First-principles data

formula	symmetry	system	method	remark	result
rock-salt zirconium nitride	-	yttrium-for-zirconium substitution	RPBE	not checked against measurements	defect relaxation volume 4.3 Å³; slope of the defect formation energy versus biaxial strain in the (001) plane (tensile positive) -99 meV/%; strain coefficient of the formation energy for uniaxial stress along [100], tension positive -41 meV/%
tungsten disilicide(001) slab	#139	C11b-type, slab thickness 15.6 Å, 1×1 surface cell, atoms relaxed, interplanar spacing at the cut 1.32 Å, Si termination on both faces, W site at depth 1.25 Å from the outermost atom	r2SCAN	-	vertical shift from the bulk lattice site (positive towards the vacuum) -0.03 Å; in-plane shift Δr∥ from the bulk lattice site 0.00 Å; Bader charge 0.04 e; minimum W-Si distance 2.558 Å
bare Mo(110)	-	reaction [O]* + Ru(tmm)(CO)3 → [O]Ru(tmm)(CO)2* + CO (Ru(tmm)(CO)3 = tricarbonyl(trimethylenemethane)ruthenium) at a full inhibitor layer of acetic acid (bound by AcOH → C2H3O* + O* + ½ H2; 3.9 per nm²), less one molecule per cell,, 1.54 nm² cell, gas at 10 Pa	transition-state theory on optB88-vdW//r²SCAN+rVV10	not checked against measurements; from a constrained structure, not a true saddle; the top may be a constrained point on the way into the layer; with estimated vibrations	activation energy of the reaction from the adsorbed state, from the local Arrhenius slope at 250 °C 0.79 eV; log10[k(250 °C)/s⁻¹] for the adsorbed precursor state reacting 5.5; lg(k_rev/s⁻¹), T = 250 °C 1.2; lg(rf / s⁻¹) per site, reverse reaction excluded, T = 250 °C -3.3
CO/Co(0001), clean surface	-	molecularly adsorbed at 1.19 per nm²	vdW-DF2	-	shortest C_ads–Co_surf bond distance 1.99 Å
a free-standing (001) film of 10 cation layers cut from rutile (P42/mnm) GeO2	-	bare	r²SCAN+rVV10	not checked against measurements; the k-mesh can miss a band edge	E_vac − E_CBM(bulk) averaged over both faces 4.66 eV
non-crystalline SiOₓ of composition x = 1.75 (Si₄₀O₇₀ cell)	-	reaction Si-O + HF → Si-F + H-O of one molecule with one Si-O bond, one typical site, bond length 1.63 Å, attacked Si bound to 3 O and 1 Si, leaving O bound to 2 Si with a bond angle of 147°	rev-vdW-DF2 on r²SCAN+rVV10 geometries	not checked against measurements; the glass is a bond-switching model	energy of the pre-reaction complex relative to the gas-phase molecule and the bare glass -0.26 eV
In-Ga-Zn oxide (amorphous, 1:1:4 metal atomic ratio)	-	Zn atom (neighbours O at 1.93, 1.96 and 1.97 Å; H at 1.80 Å; nearest metal Zn at 2.88 Å; 1.8 Å from the defect) at an O vacancy holding two H (charge +1; as two H on metals; the missing O was bonded to 1 In and 3 Zn; nearest metals Zn at 1.8 Å, Zn at 1.9 Å, Zn at 2.1 Å, In at 2.6 Å and Ga at 3.2 Å)	r2SCAN	a learned potential made the glass; the isotropic part lacks core polarization; this form is never the stable one in HSE06	a_iso(⁶⁷Zn) 16.4 MHz; principal ⁶⁷Zn HFCC (smallest in magnitude) 10.2 MHz; principal ⁶⁷Zn HFCC (middle in magnitude) 13.4 MHz; ⁶⁷Zn hyperfine principal value (largest in magnitude) 25.8 MHz
the reaction CH3CH2CH* → CH3CH2C* + H* on Si-terminated PtSi(011) (axes b < a < c)	-	-	r²SCAN+rVV10//rev-vdW-DF2	not checked against measurements; the surface itself rearranges	surface reaction energy ΔE, each adsorbate in its own cell 0.22 eV
amorphous silicon oxycarbide with 9% C and no H (modelled as Si42C10O64)	-	one H2O molecule	transition-state theory on r²SCAN on r²SCAN+rVV10 geometries	not checked against measurements; the glass is a bond-switching model; for the intact gas, which may also react with the glass; uncertain by an order of magnitude or more; a real film may be far more permeable; in some cells the gas only turns or shifts at the saddle, or the top is approximate, as no saddle converged	log10 of the permeation coefficient in mol/(m·s·Pa) (low-pressure limit, 200 °C, median of 5 cells) -18.1; log10 of the permeation coefficient in mol/(m·s·Pa) (low-pressure limit, 400 °C, median of 5 cells) -17.2; log10 of the permeation coefficient in mol/(m·s·Pa) (low-pressure limit, 900 °C, median of 5 cells) -16.1
tantalum aluminum carbide Ta₂AlC	#194	neutral carbon vacancy defect, μ_C taken from the elemental phase	RPBE on rescaled r²SCAN geometries	not checked against measurements	formation energy 2.0 eV
germanium–hydrogen bond cleavage in GeF₃-H by HF under aqueous conditions	-	3 additional explicit water molecules, 1 M etchant, associative mechanism	PBE0-D3(BJ)/SMD//B3LYP-D4	this method missed its lab check	ΔG of the reactant complex vs. separated reactants (25 °C) 30.5 kJ/mol; Gibbs free energy of the first intermediate (adduct) relative to the separated reactants at 25 °C 14.9 kJ/mol; G(TS2) − G(separated reactants) for the Ge–F bond-forming and H-transfer step at 25 °C 60.2 kJ/mol; G_rel of intermediate 2 (adduct, 25 °C, reference: reactants at infinite separation) 18.2 kJ/mol; Gibbs energy of the third transition state relative to the separated reactants (Ge-H breaks and H transfer, 25 °C) 86.0 kJ/mol; ΔGPC relative to isolated reactants (T = 25 °C) -11.5 kJ/mol
amorphous SiO2 with 1.4 free OH per nm²	-	ligand transfer O* + SO2Cl2 → O-SO2Cl* + Cl*, which hands Cl to a top Si atom (originally bonded to 4 O), 1.45 nm² cell	r²SCAN+rVV10	not checked against measurements; one patch of a glass that a learned potential made; the site is in a strained three-membered ring; the surface is metastable, as it has a lower form	intrinsic activation energy (relative to the adsorbed reactant) 2.15 eV; apparent activation barrier relative to the separated reactants 1.52 eV; energy barrier for the back reaction 3.07 eV; overall barrier (largest rise from any state to a later one) 2.15 eV
adlayer of iPr-amd on Al/Co-terminated CoAl(110)	-	1.6 nm² cell, iPr-amd: N,N'-diisopropylacetamidinate	optB88-vdW//rev-vdW-DF2	not checked against measurements; the program warned about an electronic state	ΔEf per adsorbate at θ = 0.6 nm⁻² (ref. CH₄(g), NH₃(g), H₂(g)) 5.01 eV
bare m-ZrO₂(1̄11) surface	-	Cl atom (bonded to 2 Zr of the surface) of reacted AlCl3 (split into AlCl2 (on O and Zr) and Cl (on Zr)), adsorbed at a surface density of 0.75 × 10¹⁴ per cm²	r²SCAN on r²SCAN+rVV10 geometries	other products may be lower	ground-state Bader charge of Cl -0.72 e; net Bader charge of the core-ionized chlorine atom, core-hole charge included 0.01 e; number of electrons gained by the adsorbate on core-hole formation from Bader analysis, which overestimates the charge transfer 0.24
capacitor at V = 0 (film: wurtzite Al₀.₆₇Sc₀.₃₃N (0001), both electrodes: RuAl (001) with Ru termination)	-	abrupt-interface single-domain slab with 8 cation planes, minority cations forming ordered zigzag chains, film lattice imposed in plane on CsCl-type RuAl	LDA on r²SCAN+rVV10 geometries	the same calculation in HSE06 missed its lab check; the electrode is strained by up to 5.5%	electron Schottky barrier height with polarization pointing away from the interface 1.11 eV; Φn (P pointing toward the interface) 0.55 eV; hole Schottky barrier height with polarization pointing away from the interface 1.50 eV; p-type SBH (polarization into the interface) 2.07 eV
the aqueous cleavage of the Si-O bond of Si(OH)2F-OSi(OH)3 (a cluster model of SiO2) by acetic acid	-	3 further explicit waters, etchant at 1 mol/L, associative path	r²SCAN-D4/SMD//B3LYP-D4	this method missed its lab check; the change with temperature is unreliable	base-10 logarithm of the per-bond Eyring rate in s⁻¹ at 80 °C and an etchant concentration of 1 mol L⁻¹ 0.7